Computed values

- LaSSeTl (space group No. 160): r2SCAN+SOC theoretical E_gap 2.06 eV
- Cu5V (space group No. 10): optPBE-vdW theoretical E_gap 0.00 eV